The (10-11) facet of beta-plutonium(III) oxide (d_slab = 8.5 Å) was studied in vdW-DF2 (remark: doubtful), where its WF equals 2.96 eV.
BaTiS4 (space group C2/c) was studied in DFT (PBEsol), where its computed largest eigenvalue gap in the neighborhood of the Fermi level equals 1.254 eV and its computed E_LUMO − E_HOMO equals 1.254 eV.
The (11-20) facet of potassium chromium disulfide (space group P-3m1) (d_slab = 5.4 Å) was studied in hybrid DFT (HSE06), where its largest local magnetic moment (spin contribution) equals 2.886 μ_B.
Within HSE06+D3(BJ), a neutral vacancy on the platinum sublattice (V_Pt) (next to 3 S and 3 Se) in SnPt3S4Se4 (space group Cm) (36-atom host supercell) (remark: doubtful: the cell, or its vacuum, may be too small for this result) is found to have a computed largest eigenvalue gap in the neighborhood of the Fermi level of 0.576 eV and a computed E_LUMO − E_HOMO of 0.576 eV.
The (100) facet of GeSi3 (space group P-4m2) (hydrogen-terminated film, 9.7 Å thick) was studied in hybrid DFT (HSE06), where its computed smallest valence-to-conduction band gap at the same k-point equals 1.591 eV.
Within DFT (PBEsol), CdSiPAs (space group I2_12_12_1) is found to have a bulk modulus B of 75 GPa.
Neutral lead on the iron site (Pb_Fe) (site 2 of 2) in PbFe2P4O14 (space group P-1) (42-atom host supercell) was studied in DFT (r2SCAN) (remark: not the ground state), where its total magnetic moment per cell equals 16 μ_B and its largest local magnetic moment (spin contribution) equals 4.113 μ_B.
The (11-20) surface of MgMoN2 (space group P63/mmc) (5.8 Å film) was studied in DFT (PBEsol), where its E_surf equals 3.39 J/m2.